Computed values

Compound & Space group & System & Theory & d$_{min}$(Cl-Cu) [Å] & off-center displacement of Cl [Å] \\
\hline
copper & Fm-3m & substitutional Mo-Cl pair (both on Cu sites), 108-site supercell, pair separation 4.92 Å, ideal site separation 5.05 Å, 1 common host neighbor & DFT-r2SCAN & 2.41 & 0.15 \\